First-principles data

r2SCAN-D4/SMD//B3LYP-D4 predicts that the aqueous cleavage of the Si-N bond of SiF3-N(SiH3)2 (a cluster model of silicon nitride) by OH⁻ (6 further explicit waters, etchant at 1 mol/L, an alternative to the lowest path found, associative path) (remark: this method missed its lab check; rough, as a constrained structure stands in for a saddle; ωB97M-V's Si-N barriers are far below those from measured etch rates) has a maximum Gibbs energy rise from the reactants or any minimum to a later transition state at 25 °C of 69.0 kJ mol⁻¹.
DD-PBE0 on HSE06 geometries gives interstitial Ti in diamond-cubic Ge (Fd-3m) (at the measured lattice, charge +1, spin 3/2, about Td symmetry, nucleus: Ge with 4 Ge at 2.45 Å, 6.33 Å from the atom with the most spin, mean of 24 alike) an atomic spin population (Voronoi partitioning) of 0.005 electrons.